[HSE06 on r²SCAN geometries] 4H polytype of SiC (P6₃mc) in which tellurium occupies 1.56% of the carbon sites (7.6×10²⁰ dopants per cm³), ordered neutral dopants, h site next to 4 Si, undoped-host r2SCAN lattice, site symmetry Cs, no SOC (remark: not checked against measurements; another form is close in energy, and other methods may prefer it; the valence band edge is ill-defined): calculated band center of the lowest impurity band in the band gap, measured from the valence band maximum = 0.09 eV, calculated onset of the lowest impurity band in the gap relative to E_VBM = -0.15 eV, calculated top of the lowest impurity band in the band gap, measured from the valence band maximum = 0.30 eV, occupation of the lowest impurity band in the band gap = 100 %, Te site-projected fraction of the lowest impurity band in the gap = 20 %, share on Te's neighbours of the lowest impurity band in the gap = 5 %